First-principles data

At the DFT (LDA) level, B4 Al0.83Sc0.17N with 2.08% cation deficiency and 2.08% nitrogen deficiency in the form of charge-compensating vacancies (fully relaxed, single Al39Sc8N47 SQS) (remark: the same calculation in r2SCAN+rVV10 missed its lab check) shows a high-frequency relative permittivity ε_∞ perpendicular to c of 5.06 and an ε_zz^∞ (z ∥ c) of 5.30.
According to DFT (r2SCAN), a Zn atom (bonded to 4 O; 3.50 Å from the defect) (the lower in coupling of 2 such) at an O vacancy holding one H (charge -1; as H on metal; the missing O was bonded to 3 Ga; nearest metals Ga at 1.4 Å, In at 2.1 Å, Zn at 2.4 Å, Ga at 3.3 Å and Ga at 3.4 Å) in a-InGaZnO (In:Ga:Zn = 1:3:2) (remark: such values missed their lab check; a learned potential made the glass; metals trap two of the electrons, and in HSE06 such forms are almost never as stable as charge +1) has a ⁶⁷Zn quadrupole coupling C_Q (eQV_zz/h) of 14.3 MHz and a quadrupole asymmetry parameter η of 0.63.